GeS2 glass, reaction S-S + H2O → S-OH + H-S of one molecule with one S-S bond, for the bond with the lowest-lying transition state identified by PBE0-D3(BJ) on r2SCAN+rVV10 geometries (remark: barely checked against measurements; a learned potential made the glass; probably about 0.2 eV too low, to judge by coupled cluster on molecules) → barrier height from the molecule's lowest-energy configuration adjacent to the bond 2.28 eV
gaseous InC6H13O3 in the saturated vapor over solid In2(C4H7O3)2(Me)4 (C4H7O3 has SMILES COC(=O)C(C)[O-]), molecular crystal, space group P21 by rev-vdW-DF2 (remark: this method missed its lab check on differences between like compounds; melting and decomposition are ignored; this method overstates metal-organics' vapor pressures, on average over tenfold; this functional's sublimation energies depend on the pseudopotentials) → molar fraction at a saturation vapour pressure of 1 Torr 0.00044
SrF2(111), reaction Sr(OCH3)2* → Sr vacancy + Sr(OCH3)2(g) at a top Sr atom (originally bonded to 7 F), 1.29 nm² cell by RPBE//r2SCAN+rVV10 (remark: not checked against measurements) → E_des(etch product) 4.42 eV
baddeleyite-type hafnia, oxygen-site carbon neighboring hafnium-site scandium, charge 0, spin 1/2, on the O site with 3 Hf at a mean 2.08 Å, about C1 symmetry, nucleus: Hf with 7 O at 2.03 to 2.23 Å, 3.13 Å from the atom with the most spin by DD-PBE0 on HSE06 geometries → net unpaired spin inside the atomic Voronoi polyhedron 0.011 electrons
gaseous PMe(NiPr2), name: (diisopropylamido)(methyl)phosphorus by ωB97M-V//ωB97X-D3(BJ) (remark: not checked against measurements) → adiabatic electron affinity E_ea 0.62 eV
zircon-type hafnium orthosilicate, hafnium-site lanthanum neighboring silicon-site phosphorus, charge -1, spin 1/2, about C1 symmetry, nucleus: P with 4 O at 1.58 to 1.68 Å, part of the defect and with the most spin by DFT-HSE06 (remark: this charge is never the stable one; the isotropic part lacks core polarization) → smallest-magnitude principal value of the ³¹P hyperfine tensor 2634 MHz, median-magnitude eigenvalue of A(³¹P) 2669 MHz, ³¹P principal hyperfine coupling constant (largest in magnitude) 3061 MHz
bixbyite indium(III) oxide, indium-site iridium, charge +3, spin 3/2, on the In site with 6 O at a mean 2.18 Å, about S6 symmetry, nucleus: In with 6 O at 2.12 to 2.26 Å, 6.12 Å from the atom with the most spin, mean of 6 alike by DFT-HSE06 → ¹¹⁵In nuclear quadrupole coupling constant 104 MHz, electric field gradient asymmetry parameter 0.81, net unpaired spin inside the atomic Voronoi polyhedron 0.000 electrons
clean NiSi(010) surface (indexed in Pnma with b as the shortest axis), O atom (bonded to C; one of 5 alike) of intact adsorbed Cr(CO)6, θ = 0.89 nm⁻² by RPBE ΔSCF on r2SCAN+rVV10 geometries (remark: not checked against measurements; the thin slab distorts; the surface is metastable, as it has a lower form; at best metastable, as a reacted form is lower) → O 1s binding energy shift relative to O bonded to C in gas-phase Cr(CO)6 (work function of the adsorbate-free surface added) -2.40 eV